Calculated properties

1. MnZrV$_2$O$_6$ (P1): r2SCAN+U shear modulus 72.2 GPa, Young's modulus 192 GPa, Poisson ratio 0.33, density 5.16 g/cm³, hydrostatic bulk modulus 183 GPa, universal anisotropy index 0.08
2. Ca$_2$LaAgF$_8$ (I4/mmm): r2SCAN shear modulus 32.0 GPa, Young's modulus 85.1 GPa, Poisson ratio 0.33, density 4.53 g/cm³, hydrostatic bulk modulus 82.2 GPa, universal anisotropy index 0.28
3. Ti$_2$Pd$_3$Sn (P$\bar{3}$m1): r2SCAN shear modulus 23.4 GPa, Young's modulus 66.8 GPa, Poisson ratio 0.43, density 9.00 g/cm³, hydrostatic bulk modulus 151 GPa, universal anisotropy index 14
4. CoTiF6 (R-3): r2SCAN+U shear modulus 28.0 GPa, Young's modulus 56.9 GPa, Poisson ratio 0.02, density 3.50 g/cm³, hydrostatic bulk modulus 15.1 GPa, universal anisotropy index 4.0
5. Ca$_4$CuGa$_3$ (Pmm2): r2SCAN shear modulus 21.6 GPa, Young's modulus 54.5 GPa, Poisson ratio 0.26, density 3.51 g/cm³, hydrostatic bulk modulus 36.0 GPa, universal anisotropy index 1.5
6. Dy$_3$Ni$_7$B$_2$ (P6$_3$/mmc): r2SCAN shear modulus 75.1 GPa, Young's modulus 193 GPa, Poisson ratio 0.29, density 9.83 g/cm³, hydrostatic bulk modulus 151 GPa, universal anisotropy index 0.04
7. K$_4$NaI$_5$ (R$\bar{3}$m): r2SCAN+rVV10 shear modulus 7.5 GPa, Young's modulus 19.3 GPa, Poisson ratio 0.28, density 3.31 g/cm³, hydrostatic bulk modulus 14.8 GPa, universal anisotropy index 2.3
8. Hf$_6$PtAl$_2$ (P$\bar{6}$2m): r2SCAN shear modulus 70.8 GPa, Young's modulus 180 GPa, Poisson ratio 0.27, density 12.1 g/cm³, hydrostatic bulk modulus 130 GPa, universal anisotropy index 0.07
9. NiSnF$_6$ (R$\bar{3}$): r2SCAN+U shear modulus 31.5 GPa, Young's modulus 70.2 GPa, Poisson ratio 0.11, density 4.67 g/cm³, hydrostatic bulk modulus 25.7 GPa, universal anisotropy index 3.1
10. CaHf4Se8 (R-3m): r2SCAN+rVV10 shear modulus 31.7 GPa, Young's modulus 76.6 GPa, Poisson ratio 0.21, density 6.98 g/cm³, hydrostatic bulk modulus 39.5 GPa, universal anisotropy index 1.4
11. CaSc$_6$Se$_8$ (Fm$\bar{3}$m): r2SCAN shear modulus 50.2 GPa, Young's modulus 123 GPa, Poisson ratio 0.23, density 4.77 g/cm³, hydrostatic bulk modulus 75.5 GPa, universal anisotropy index 0.50
12. CaSnV2O8 (C2/m): r2SCAN shear modulus 38.9 GPa, Young's modulus 97.9 GPa, Poisson ratio 0.26, density 3.81 g/cm³, hydrostatic bulk modulus 58.7 GPa, universal anisotropy index 0.93
13. SrZrP$_2$ (R$\bar{3}$m): r2SCAN shear modulus 54.8 GPa, Young's modulus 134 GPa, Poisson ratio 0.22, density 4.32 g/cm³, hydrostatic bulk modulus 81.0 GPa, universal anisotropy index 0.67
14. C$_{38}$H$_{32}$As$_2$ (C2): r2SCAN+rVV10 shear modulus 2.7 GPa, Young's modulus 7.3 GPa, Poisson ratio 0.38, density 1.43 g/cm³, hydrostatic bulk modulus 9.9 GPa, universal anisotropy index 3.1
15. Na$_3$NbO$_4$ (C2/m): r2SCAN shear modulus 49.8 GPa, Young's modulus 122 GPa, Poisson ratio 0.23, density 3.87 g/cm³, hydrostatic bulk modulus 74.8 GPa, universal anisotropy index 0.38; vs measured: density 3.84 g/cm³ (monoclinic)
16. Y$_2$Ni$_3$B$_6$ (Cmmm): r2SCAN shear modulus 147 GPa, Young's modulus 353 GPa, Poisson ratio 0.20, density 6.03 g/cm³, hydrostatic bulk modulus 195 GPa, universal anisotropy index 0.06
17. Sr$_2$PtAu (P2$_1$/m): r2SCAN shear modulus 23.9 GPa, Young's modulus 61.8 GPa, Poisson ratio 0.30, density 8.48 g/cm³, hydrostatic bulk modulus 50.1 GPa, universal anisotropy index 0.29
18. orthorhombic HoCoO$_3$: r2SCAN+U shear modulus 114 GPa, Young's modulus 292 GPa, Poisson ratio 0.29, density 8.93 g/cm³, hydrostatic bulk modulus 226 GPa, universal anisotropy index 0.33
19. Ca$_4$Ga$_3$Al (Pmm2): r2SCAN shear modulus 26.8 GPa, Young's modulus 64.8 GPa, Poisson ratio 0.21, density 3.14 g/cm³, hydrostatic bulk modulus 33.9 GPa, universal anisotropy index 2.0
20. SrZn3Ti4O12 (Im-3): r2SCAN shear modulus 116 GPa, Young's modulus 297 GPa, Poisson ratio 0.27, density 5.32 g/cm³, hydrostatic bulk modulus 219 GPa, universal anisotropy index 0.11
21. Rb$_4$H$_4$Te$_2$O$_{10}$·10H$_2$O (P$\bar{1}$): r2SCAN shear modulus 10.8 GPa, Young's modulus 28.8 GPa, Poisson ratio 0.33, density 2.96 g/cm³, hydrostatic bulk modulus 28.2 GPa, universal anisotropy index 0.48
22. MgPdIn$_2$ (Cmcm): r2SCAN shear modulus 26.0 GPa, Young's modulus 69.4 GPa, Poisson ratio 0.34, density 7.37 g/cm³, hydrostatic bulk modulus 63.2 GPa, universal anisotropy index 3.8
23. BaLaCuTe$_3$ (Pnma): r2SCAN+rVV10 shear modulus 19.4 GPa, Young's modulus 49.6 GPa, Poisson ratio 0.28, density 6.03 g/cm³, hydrostatic bulk modulus 36.6 GPa, universal anisotropy index 0.83
24. TiNiSi-type TiPtGe: r2SCAN shear modulus 80.2 GPa, Young's modulus 210 GPa, Poisson ratio 0.31, density 11.2 g/cm³, hydrostatic bulk modulus 185 GPa, universal anisotropy index 0.14